Simulation summary

1. bixbyite yttrium oxide, La on the Y site (site 2 of 2), substitution level 1/16: SevenNet-l3i5 (machine-learned potential) ΔE<sub>sub</sub> 0.43 eV
2. Ba2 Hf1 O6 Ru1 [#123], substitutional F on the O site (F_O) (next to 2 Ru), 8.33% F doping: PBEsol (remark: not the ground state; doubtful) spin polarization P close to the Fermi level 2.56 %, cell spin magnetic moment 3.089 μB, largest atomic spin magnetic moment 1.100 μB
3. monoclinic Ta<sub>2</sub>NbVO<sub>10</sub> [#6], N on the O site (site 2 of 10), x_N = 10%: PBE (remark: doubtful: the moment doesn't fit the electron count, so bands are partly filled on this k-mesh) cell spin magnetic moment 0.898 μB, largest atomic spin magnetic moment 0.526 μB
4. trigonal WSiC<sub>2</sub> [#156], neutral C-on-Si antisite (site 2 of 2), 32-atom cell, chemical potentials of the pure elements: vdW-DF-cx (remark: doubtful: it includes the strain energy of another functional's geometry) E<sub>f</sub> 3.39 eV
5. WTiNb2O8 [Pm, #6]: PET-OMat-S (machine-learned potential) mean atomic volume 11.9 Å3/atom
6. LiNi2Sn [Fm-3m], (110) surface, 10.6 Å film: LDA (remark: doubtful: it includes the strain energy of another functional's geometry) γ<sub>surf</sub> 1.28 J/m2
7. tetragonal TaWO<sub>4</sub> [#109], (1 1 0) surface plane, 7.4 Å thick film: PBEsol mean nearest-neighbour distance 1.946 Å, height difference between the highest and lowest nuclei in the film 7.641 Å, minimum interatomic distance 1.875 Å
8. α-molybdenum trichloride, 2D sheet, 2-layer: LDA calculated bandgap energy 0.00 eV
9. trigonal MgCdSe<sub>2</sub> [#156]: r2SCAN lattice parameter a 4.281 Å, unit-cell edge length c 6.950 Å
10. Cs3Sn2PbBr9 [P-3m1]: PBE directional harmonic mean hole mass ⟨1/m<sub>h</sub>*⟩⁻¹ 0.105 m_0, highest Γ-point phonon frequency of the simulation cell 156.2 cm⁻¹, enthalpy of mixing ΔH<sub>mix</sub> from the Pm-3m end members CsPbBr<sub>3</sub> and CsSnBr<sub>3</sub> 0.689 meV/atom
11. magnesium telluride (MgTe), (001)-oriented slab, approximately 12 Å thick: PBEsol valence band maximum below the vacuum level 5.09 eV
12. hexagonal chromium nitride (CrN) [#187], (11-20) surface plane, 5.4 Å thick film: PBE γ<sub>surf</sub> 2.48 J/m2
13. gamma-triphosphorus pentanitride [#44]: GLLB-SC (remark: doubtful) directional harmonic mean hole mass ⟨1/m<sub>h</sub>*⟩⁻¹ 1.040 m_0
14. zinc sulfide (ZnS), (110)-oriented slab, approximately 10 Å thick: PBEsol valence band maximum below the vacuum level 6.03 eV
15. Nb<sub>2</sub>AlC MAX phase [#194], neutral vacancy on the Al sublattice, 32-atom cell, chemical potentials of the pure elements: r2SCAN (remark: doubtful) E<sub>f</sub> 3.35 eV
16. tetragonal cadmium indium selenide (CdIn<sub>2</sub>Se<sub>4</sub>) [#111], neutral vacancy on the Se sublattice, 28-atom cell, chemical potentials of the pure elements: r2SCAN E<sub>f</sub> 2.35 eV
17. trigonal InAl<sub>2</sub>P<sub>2</sub>As [#156], Si on the As site, substitution level 1/9: r2SCAN+D3(BJ)-ATM calculated max. energy gap near E<sub>F</sub> 1.529 eV, calculated energy gap between occupied and unoccupied states 0.000 eV
18. tetragonal LaRhSi<sub>3</sub> [#107], (1 0 0) surface plane, 6.4 Å thick film: r2SCAN mean nearest-neighbour distance 2.530 Å, height difference between the highest and lowest nuclei in the film 4.382 Å, minimum interatomic distance 2.297 Å
19. Cd5HgS5Se [P31m]: rSCAN calculated max. energy gap near E<sub>F</sub> 1.164 eV, calculated energy gap between occupied and unoccupied states 1.164 eV
20. CsSb2S4 [P-1], neutral S vacancy (site 4 of 4), 28-atom cell, from the pure elements: PBE E<sub>f</sub> 1.21 eV
21. TiSnS4 [P-3m1], neutral S vacancy (next to 3 Ti), 24-atom cell: PBE+D3(BJ) calculated max. energy gap near E<sub>F</sub> 0.434 eV, calculated energy gap between occupied and unoccupied states 0.000 eV
22. rhombohedral Li<sub>2</sub>CdZnP<sub>2</sub> [#160], (11-20) surface plane, 4.2 Å thick film: PBE0@PBE valence band maximum below the vacuum level 5.04 eV
23. zinc blende SnGe, (1 1 0) surface plane, 6.6 Å layer with hydrogen surface passivation: PBE γ (relative to bulk and molecular H<sub>2</sub>) 0.406 J/m2
24. tetragonal cerium nickel borocarbide (CeNi<sub>2</sub>B<sub>2</sub>C) [#139], (1 0 0) surface plane, 5.4 Å thick film: PBEsol (remark: doubtful) average DOS within approximately ±0.2 eV of the Fermi level 1.404 states/eV per atom
25. Mg4PBr5 [P-62m], (10-10) surface, 6.8 Å film: r2SCAN valence band maximum below the vacuum level 5.95 eV
26. EuY2Se4 [I-42d], neutral Eu vacancy, 28-atom cell, from the pure elements: r2SCAN (remark: doubtful: it includes the strain energy of another functional's geometry) E<sub>f</sub> 4.79 eV
27. orthorhombic NbMo [#65], (1 0 0) surface plane, 6.5 Å thick film: PBE E<sub>vac</sub> − E<sub>F</sub> 3.77 eV
28. Ga4TeS3, sheet: PBE (remark: doubtful) CBM depth below vacuum 4.22 eV
29. monoclinic PdPtNi<sub>2</sub>Ge<sub>2</sub>Si<sub>2</sub> [#6]: PET-OMat-S (machine-learned potential) bulk modulus K 142 GPa
30. tetragonal SnGeO<sub>4</sub> [#88], In on the Ge site, x_In = 25%: r2SCAN (remark: doubtful) cell spin magnetic moment 0.000 μB, largest atomic spin magnetic moment 0.000 μB
31. trigonal Ta<sub>2</sub>Nb<sub>3</sub>Mo [#164]: PET-OMat-S (machine-learned potential) mean atomic volume 17.8 Å3/atom
32. LiC6 [P6/mmm], (10-10) surface, 14.9 Å film: LDA (remark: doubtful: it includes the strain energy of another functional's geometry) γ<sub>surf</sub> 4.24 J/m2